{"compound": "breakup of surface-bound SiH3Cl into surface-bound SiH3 and Cl fragments on (021)-oriented, Si-terminated C49 TiSi2 (crystal axes chosen so that a < c < b)", "method": "optB88-vdW//rev-vdW-DF2", "remark": "the same calculation in rev-vdW-DF2 missed its lab check; further bonds break past the saddle", "activation barrier from the adsorbed reactant [eV]": 0.14, "energy of the transition state relative to the gas-phase reactant [eV]": -0.25}
{"compound": "monoclinic hafnium oxide", "space_group": "P2_1/c, No. 14", "system": "(Sr_Hf–H_i) defect complex, spin state with total moment 1 μB for defect charge 0 and 0 μB for defect charge -1", "method": "HSE06 hybrid DFT", "remark": "one charge is never the lowest (negative U); from an extrapolated curve; such values missed their lab check", "relaxation energy (charge 0, from the geometry of charge -1) [eV]": 1.26, "Huang Rhys factor (charge 0, from the geometry of charge -1)": 39}
{"compound": "polar dissociation of an isolated AlHCl molecule to AlH⁺ and Cl⁻ by electron impact", "method": "B2GP-PLYP-D3(BJ)//ωB97X-D3(BJ)", "remark": "not checked against measurements", "thermochemical threshold energy at 0 K [eV]": 8.25}
{"compound": "Sn4RhLi", "space_group": "I4/mcm, No. 140", "system": "relaxed using the r2SCAN functional", "method": "HSE06 hybrid DFT", "ballistic conductance per area (across the (001) plane) [×10¹⁵ S/m²]": 0.315, "ballistic conductance per area (across the (100) plane) [×10¹⁵ S/m²]": 0.147, "ballistic conductance per area (across the (110) plane) [×10¹⁵ S/m²]": 0.145, "ballistic conductance per area (across the (101) plane) [×10¹⁵ S/m²]": 0.224, "ballistic conductance per area (across the (111) plane) [×10¹⁵ S/m²]": 0.200}
{"compound": "the gas-phase reaction MoFCl4 → MoFCl3 + Cl", "method": "PBE0-D3(BJ)", "Mo-Cl distance to the leaving ligand in the reactant [Å]": 2.291, "total Wiberg-Mayer bond order to the leaving ligand": 0.88, "relaxed force constant of the bond that breaks [N/m]": 220, "Bader charge on the leaving ligand in the reactant [e]": -0.47, "electronic dissociation energy to unrelaxed fragments [kJ/mol]": 271}
{"compound": "O vacancy with 2 added F atoms near the amorphous HfO2/amorphous InGaZn4O7 interface", "system": "depth in a-HfO2 = 1.8 Å, relative to interface 1", "method": "r2SCAN meta-GGA", "remark": "one site in one model; shallow levels aren't counted", "stable charge across the gap of amorphous InGaZn4O7 [e]": 0.00}
{"compound": "low-density non-crystalline InGaZnO4 (mass density 4.75 g/cm³)", "system": "O atom (bonded to 2 In and 1 Zn at 1.88 to 2.10 Å), pristine, quenched model 4", "method": "r2SCAN meta-GGA", "remark": "such values missed their lab check; a learned potential made the glass", "quadrupole coupling C_Q of ¹⁷O [MHz]": 5.38, "field-gradient asymmetry η": 0.65}
{"compound": "1,3-dimethylimidazol-2-ylidene adsorbed on TiN(111), with a full layer of O in the places of the next N, and H on one O in three", "system": "coverage 1.08 per nm², reacted: C5H9N2 (with H from the surface, unbound)", "method": "vdW-DF2", "remark": "not checked against measurements; an idealized termination; other products may be lower", "reactive adsorption energy from the gas (negative if exothermic) [eV]": -1.84}
{"compound": "wurtzite zinc oxide", "system": "point defect Pd_Zn, spin state with total moment 3 μB for defect charge +1 and 2 μB for defect charge 0", "method": "r2SCAN meta-GGA", "remark": "such barriers missed their lab check, and real ones can be far lower", "Marcus capture barrier (electron capture at charge +1) [eV]": 0.01, "classical capture barrier from the configuration-coordinate curves (hole capture at charge 0) [eV]": 0.00, "Marcus capture barrier (hole capture at charge 0) [eV]": 0.01}
{"compound": "CH3CH(ads) → CH3C(ads) + H(ads) on Al3Sc(111) with mixed Al/Sc termination", "method": "harmonic transition-state theory on rev-vdW-DF2", "remark": "this method missed its lab check on barriers", "log10 of the forward rate constant in s⁻¹ (200 °C)": 1.4, "log10 of the forward rate constant in s⁻¹ (300 °C)": 3.6, "log10 of the forward rate constant in s⁻¹ (400 °C)": 5.1, "log10 of the backward rate constant in s⁻¹ (300 °C, per site at unit coverages)": 7.2}
{"compound": "free pair of neutral beryllium and ruthenium atoms", "system": "lowest electronic state found, relative to the separated-atom limit", "method": "scalar-relativistic MP2", "remark": "not checked against measurements", "interaction energy (0.4 Å apart) [eV]": 724.0, "interaction energy (0.45 Å apart) [eV]": 519.6, "interaction energy (0.5 Å apart) [eV]": 382.0, "interaction energy (0.6 Å apart) [eV]": 218.5, "interaction energy (0.7 Å apart) [eV]": 129.9, "interaction energy (0.8 Å apart) [eV]": 77.32}
{"compound": "gas-phase reaction SiH3(OMe) → SiH4 + HCHO", "method": "transition-state theory on ωB97M(2)//PBE0-D3(BJ)", "remark": "not checked against measurements", "log10 of the high-pressure rate constant in s⁻¹ (200 °C)": -22.1, "log10 of the high-pressure rate constant in s⁻¹ (300 °C)": -16.0, "log10 of the high-pressure rate constant in s⁻¹ (400 °C)": -11.7}
{"compound": "SiMe3(NHSiMe3) adsorbed on AlN(0001), with NH2 on three in four of the top Al atoms and NH3 on the rest", "system": "coverage 1.00 per nm², intact", "method": "r²SCAN+rVV10", "remark": "the slab has an unscreened polarization field", "net Bader charge on the adsorbate [e]": -0.02, "vacuum level shift on adsorption [eV]": 0.24}
{"compound": "α-cristobalite SiO2(101) with 2.4 OSiMe3 and 2.4 OH per nm²", "system": "O atom (bonded to C and Al) of intact adsorbed AlMe2(OiPr), coverage 0.61 per nm²", "method": "r²SCAN+rVV10", "remark": "one of several forms of this termination", "bond length O-C [Å]": 1.41, "bond length O-Al [Å]": 1.72, "height above the adsorbate-free surface's top heavy atom [Å]": -0.4}
{"compound": "Al-for-Hf substitution at the (010)-plane 180° ferroelectric domain wall in o-phase (Pca2_1) HfO2", "system": "with the tetragonal pattern reversed and the polar layers in register, which is locally Pbca, at -2% biaxial strain across the polar axis, charge -1, defect at (0, 0, 0) of the non-polar parent's cell, one defect per 52 Å² of wall, wall moving with oxygen crossing the cation plane", "method": "r²SCAN+rVV10", "remark": "not checked against measurements; uncorrected for its images' field, which can attract the wall", "barrier for the wall to step through the defect (easier direction) [eV]": 0.591, "barrier for the wall to step through the defect (harder direction) [eV]": 0.810, "highest overall climb for the wall to pass the defect (easier direction) [eV]": 0.954, "highest overall climb for the wall to pass the defect (harder direction) [eV]": 0.963}
{"compound": "HfO2/GaAs(110)", "system": "O atom (bonded to 1 Ga at 1.97 Å and 2 Hf at 2.05 to 2.08 Å; 0.6 Å into the amorphous HfO2 from the interface) in a stack", "method": "HSE06 ΔSCF", "remark": "atoms' shifts narrowly missed their lab check; one small model of the interface", "core-level O 1s binding-energy shift (relative to the mean line inside the amorphous HfO2) [eV]": -0.16}